Crystal; Space group; System; Method; Result
AsBrCa₃Cl₂; P4/mmm; -; GAM; "hole mass (harmonic mean over directions) 0.431 m_e; shear modulus (Hill average) 23.09 GPa; Young's modulus (Hill average) 56.68 GPa; elastic constant C11 73.04 GPa; elastic constant C12 13.10 GPa"
In4AlAs3Sb2; R3m; +1.5% biaxial strain in the (0001) plane, other dimensions held; DFT-r2SCAN; "mean distance to the nearest neighbour 2.677 Å; shortest distance from As to its first shell of neighbours 2.650 Å; longest distance from As to its first shell of neighbours 2.703 Å"